Simulation summary

r²SCAN run on Ca8Pd3Ag2 in Cmmm finished: colour CIELAB (L*) = 86, colour CIELAB (a*) = -2, colour CIELAB (b*) = 8, colour CIELAB (C*) = 8
r²SCAN run on Ti-Ga-Al compound Ti5GaAl2 in I4/mmm finished: colour CIELAB (L*) = 77, colour CIELAB (a*) = 1, colour CIELAB (b*) = -2, colour CIELAB (C*) = 2